First-principles data

α-cristobalite SiO<sub>2</sub>(101) terminated by 4.9 non-geminal single silanol groups per nm², reaction O-Ni(EtCp)* + H2O → O-Ni(OH)* + EtCpH (co-reactant's ligand exchange; following O-H* + Ni(EtCp)2 → O-Ni(EtCp)* + EtCpH; the grafted Ni is bonded to one O and one OH of the surface), surface supercell of 1.63 nm² by HSE06-D3(BJ)//r2SCAN+rVV10 (remark: r2SCAN+rVV10 missed its lab check on barriers; a lower path may exist) -> barrier height referenced to the adsorbed state 1.22 eV, transition-state energy relative to the separated reactants 0.43 eV, ΔE‡_rev (adsorbed products) 0.38 eV, overall barrier height, largest energy difference between any state and a later, higher one, counting desorption 1.62 eV